{"compound": "CaAuF5", "space_group": "P-1", "system": "+0.5% biaxial strain in the (001) plane", "method": "r²SCAN", "remark": "without LO-TO splitting", "highest zone-center phonon frequency [cm⁻¹]": 605}
{"compound": "ScAgS2", "space_group": "P-421m", "method": "GGA-PBEsol", "remark": "doubtful", "mean electronic relative permittivity": 10.97, "long-wavelength refractive index (mean over directions)": 3.312}
{"compound": "TiTeSe", "space_group": "Cm, #8", "method": "r2SCAN+D3(BJ)", "mean distance from Te to its 3 nearest neighbours [Å]": 2.762, "mean distance from Se to its 3 nearest neighbours [Å]": 2.547}
{"compound": "NbTiO₄", "space_group": "I4̄m2, #119", "system": "ε_[001] = -2%, uniaxial", "method": "r²SCAN", "density of states within about 0.2 eV of the Fermi level [states/eV per atom]": 0.414, "spin polarisation near the Fermi level [%]": 73.46, "largest spin moment on one atom [μB]": 0.426, "energy relative to the unstrained cell [meV/atom]": 1.764, "uniaxial stress, positive in tension [GPa]": -2.319}
{"compound": "Ag₂Ti", "space_group": "Cmmm, #65", "system": "cell parameters taken from TiRu₂", "method": "rVV10", "net magnetic moment [μB per atom]": 0.4}
{"compound": "Zr₅CN₄", "space_group": "P6̄m2, #187", "method": "GGA-PBEsol", "density of states within about 0.2 eV of the Fermi level [states/eV per atom]": 0.633, "shear modulus (Hill average) [GPa]": 87.86, "Young's modulus (Hill average) [GPa]": 233.8, "elastic constant C11 [GPa]": 423.2, "elastic constant C12 [GPa]": 140.8, "elastic constant C13 [GPa]": 80.86}
{"compound": "K₂HOCl", "space_group": "P2₁/m, #11", "system": "ε_[001] = +1%, uniaxial", "method": "GGA-PBEsol", "volume [Å³ per atom]": 21}
{"compound": "Ni₄Pd", "space_group": "I4/m, #87", "method": "AM05", "density of states within about 0.4 eV of the Fermi level [states/eV per atom]": 1.529, "spin polarisation near the Fermi level [%]": -67.46, "largest spin moment on one atom [μB]": 0.684}
{"compound": "Li3RhO4", "space_group": "Cmmm", "system": "+2% biaxial strain in the (010) plane, other dimensions held", "method": "r²SCAN", "highest zone-centre vibration of the computed cell [cm⁻¹]": 674.5, "largest spin moment on one atom [μB]": 0.940, "energy relative to the unstrained cell [meV/atom]": 4.892, "mean in-plane stress, positive in tension [GPa]": 4.235}
{"compound": "WTaSi₂C₄", "space_group": "P3m1, #156", "method": "HSE", "formation energy [eV per atom]": 0.1}
{"compound": "Hf2SiGe3N8", "space_group": "C2/m", "method": "SevenNet-l3i5 (machine-learned potential)", "transverse speed of sound in a polycrystal [km/s]": 3.792, "elastic Debye temperature [K]": 562.7}
{"compound": "IrMo", "space_group": "P4/mmm, #123", "method": "GGA-PBEsol", "resistivity at 300 K [μΩ cm]": 7}
{"compound": "W2TiMoS8", "space_group": "Pmm2", "method": "MS-B86bl", "remark": "doubtful: it includes the strain energy of another functional's geometry", "formation energy [eV per atom]": -0.8}
{"compound": "ZrPdIn", "space_group": "P63/mmc", "method": "HSE", "elastic Debye temperature [K]": 265.1}
{"compound": "NiK₄Sb₂S₈", "space_group": "P1̄, #2", "method": "r2SCAN+rVV10", "mean electron effective mass [electron masses]": 1.41}
{"compound": "Mg₄KAs₃", "space_group": "R3̄m, #166", "system": "cell parameters taken from KMg₄Sb₃", "method": "DD-r2SCANH", "calculated smallest direct gap [eV]": 1.276}
{"compound": "Co₂RuW", "space_group": "P4/mmm, #123", "method": "HSE12s", "elastic Debye temperature [K]": 539.2}
{"compound": "VP", "space_group": "Cmcm", "method": "HSE", "calculated band gap [eV]": 0.0}
{"compound": "KTe", "space_group": "Pbam, #55", "method": "r2SCAN+D3(BJ)", "remark": "without LO-TO splitting", "highest zone-center phonon frequency [cm⁻¹]": 160}
{"compound": "Pt₇PdGe₂", "space_group": "Cm, #8", "method": "PBEsol+DMFT", "largest lasting moment of a d shell in the paramagnet [μB]": 0.030, "largest instantaneous moment of a d shell [μB]": 0.726, "mass enhancement of the quasiparticles": 1.005}
{"compound": "SnLaZn", "space_group": "I4/mmm, #139", "system": "cell parameters taken from MgLaSn", "method": "r²SCAN", "Drude plasma energy (mean over directions) [eV]": 2.914, "Drude plasma energy (in the basal plane) [eV]": 3.206, "Drude plasma energy (along c) [eV]": 2.217, "resistivity times mean free path, ρλ (mean over directions) [10⁻¹⁶ Ω m²]": 27.77, "resistivity times mean free path, ρλ (in the basal plane) [10⁻¹⁶ Ω m²]": 24.84, "resistivity times mean free path, ρλ (along c) [10⁻¹⁶ Ω m²]": 36.32}
{"compound": "CuLiLa₂Si₂", "space_group": "P6̄m2, #187", "method": "r²SCAN", "volume [Å³ per atom]": 22}
{"compound": "VIr3", "space_group": "Pm-3m", "method": "TM", "calculated band gap [eV]": 0.0}
{"compound": "HgCu₂Br₂I₂", "space_group": "P1, #1", "method": "WC", "hole mass (harmonic mean over directions) [m_e]": 0.567, "shear modulus (Hill average) [GPa]": 7.08, "Young's modulus (Hill average) [GPa]": 19.05, "Poisson's ratio (Hill average)": 0.344, "longitudinal speed of sound in a polycrystal [km/s]": 2.235}
{"compound": "YZnGa", "space_group": "P63mc", "system": "at 4 GPa", "method": "MS-B86bl", "volume [Å³ per atom]": 19}
{"compound": "BSi2As", "space_group": "I-42d", "system": "-0.75% biaxial strain in the (001) plane", "method": "GGA-PBEsol", "volume [Å³ per atom]": 16}
{"compound": "Zn₄CaSe₅", "space_group": "I4̄m2, #119", "method": "r²SCAN", "lowest optical phonon at the zone centre (negative if imaginary) [cm⁻¹]": 25.19}
{"compound": "Ni₈Re", "space_group": "I4/mmm, #139", "method": "r²SCAN", "density of states within about 0.2 eV of the Fermi level [states/eV per atom]": 1.197}
{"compound": "La3As2O", "space_group": "Immm", "method": "SevenNet-0 (machine-learned potential)", "lowest optical phonon at the zone centre (negative if imaginary) [cm⁻¹]": -132.8}
{"compound": "Ag₄Au", "space_group": "I4/m, #87", "system": "at 2.5 gigapascals", "method": "DFT-LDA", "density of states within about 0.2 eV of the Fermi level [states/eV per atom]": 0.264}
{"compound": "NbMoN", "space_group": "P4/nmm", "system": "+2% biaxial strain in the (001) plane, other dimensions held", "method": "GGA-PBEsol", "lowest optical phonon at the zone centre (negative if imaginary) [cm⁻¹]": 135.2}
{"compound": "NaO₃", "space_group": "P2₁, #4", "system": "ε_[001] = -1%, uniaxial", "method": "r2SCAN+rVV10", "density of states within about 0.2 eV of the Fermi level [states/eV per atom]": 1.123, "energy relative to the unstrained cell [meV/atom]": 0.114, "uniaxial stress, positive in tension [GPa]": -0.198}